According to r²SCAN, the Ge$_\text{Zr}$–Ta$_\text{Zr}$ center in monoclinic O$_2$Zr (space group P2$_1$/c, No. 14) (charge state -1) (remark: such values missed their lab check, which had only other elements) has a ΔE$_B$(Zr 3d) w.r.t. perfect bulk (initial-state approx., 1 atom, 4.1 Å from defect center) of -0.28 eV, an initial-state E$_B$(defective) − E$_B$(pristine) for Zr 3d, averaged over 2 atoms 4.6 Å from the defect center of -0.16 eV and an initial-state E$_B$(defective) − E$_B$(pristine) for Zr 3d, averaged over 2 atoms 5.2 Å from the defect center of -0.28 eV.